DFT results

## V_N carrying 2 extra H atoms near the Al$_2$O$_3$/GaN(0001) heterointerface, Al$_2$O$_3$/GaN interface 1, gallium-polar (0001) orientation of the GaN, 4.1 Å into the GaN
hybrid DFT (HSE06) results
remark: one site in one model
net spin moment (charge state +2): 1 μB
largest Hirshfeld spin of one atom, on Ga (charge state +2): 0.28 μB

## interstitial C near the interface of nitrided SiO2 on the polar faces of 4H-SiC, 2.2 Å into the amorphous SiO2 from interface 2, the C face, (000-1), of 4H-SiC against nitrided SiO2, bonded to 1 O + 1 Si at charge +2, bonded to 1 O + 2 Si at charge -2
hybrid DFT (HSE06) results
remark: one site in one model
net spin moment (charge state 0): 0.00 μB
length of the C atom's shortest bond, to O (charge state 0): 1.211 Å
intrinsic atomic orbital (IAO) charge of the C atom (charge state 0): -0.19 e

## N substituting for O, with H added, near the a-Al$_2$O$_3$/a-In$_3$GaZn$_2$O$_8$ interface, a-In$_3$GaZn$_2$O$_8$ side of interface 1, d = 6.9 Å
hybrid DFT (HSE06) results
remark: one site in one model; its depth differs with its charge
net spin moment (charge state +5): 1 μB
largest Hirshfeld spin of one atom, on N (charge state +5): 0.58 μB

## V_O defect in the interface region of SiO$_2$ on Si(111), layer: amorphous SiO$_2$, distance from interface 1: 5.3 Å, bonded atoms: 2 Si
hybrid DFT (HSE06) results
remark: one site in one model
net spin moment (charge state 0): 0.00 μB
shortest distance across the vacancy, Si-Si (charge state 0): 2.47 Å